Computed values

Li2Ca3Ge2Te6 (space group R-3m) by r²SCAN+rVV10 => formation energy -1.11 eV per atom
Cd2P3Cl (space group C2/c) by r2SCAN meta-GGA => electron effective mass 0.39 electron masses
ScV2Ga4 (space group I4/mmm) by r2SCAN meta-GGA => density 6.60 g/cm³
Tl2Te2Se (space group Pnma, orthorhombic) by r2SCAN meta-GGA => electronic permittivity 13.07, lowest optical vibration at Γ 17 cm⁻¹, highest vibration at Γ, with the longitudinal shift 200 cm⁻¹